DFT results

compound; case; theory; BE(Si 2p3/2) relative to E_vac of the surface prior to adsorption (single-line experimental calibration) [eV]; EB(Si 2p3/2) − EB(substrate Si 2p3/2) [eV]
bare Si(100) p(2×2) surface with tilted dimers; "surface Si atom (bonded to 3 Si, and to C of the adsorbate; 0.4 Å below the adsorbate-free surface's top heavy atom; one of 2 alike) beside intact adsorbed CH2, adsorbate coverage of 0.85 per nm²"; HSE06 ΔSCF on r2SCAN+rVV10 geometries; 104.10; -0.19